Calculated properties

compound; system; functional; remark; initial-state In 1s binding-energy shift (relative to its element's mean in the defect-free film) [eV]; initial-state In 1s binding-energy shift (relative to the same atom without the defect) [eV]
In2O3 in the amorphous state; "In atom (with a share of the trapped electrons; neighbours O at 2.05, 2.10, 2.24 and 2.38 Å; nearest metal In at 2.89 Å; 2.71 Å from the defect) at interstitial H (charge -1; as a hydroxyl; nearest metals In at 2.7 Å, In at 2.7 Å, In at 2.8 Å, In at 3.0 Å and In at 3.1 Å)"; r2SCAN meta-GGA; "not checked against measurements; a learned potential made the glass; it may ionize in a larger cell; metals trap two of the electrons, and in HSE06 such forms are almost never as stable as charge +1; without the cell's charged background, about 0.2 eV higher per unit of positive charge; with the core hole its sign may differ"; 0.34; 0.52